Calculated properties

crystal & space group & case & functional & remark & result \\
\hline
Cs₃SmP₂S₈ & P2₁/c, monoclinic & (001) surface plane, Cs-terminated, with S beneath, from the bulk band edges & r2SCAN+rVV10 & 4f levels left out & valence band maximum below the vacuum level 4.22 eV \\
Ba2MgGa2P4 & C2/m & Zn on Ga's site, in the growth that favours it most & r2SCAN with HSE06 band edges & - & energy of defect formation with the Fermi level at the gap centre -0.08 eV \\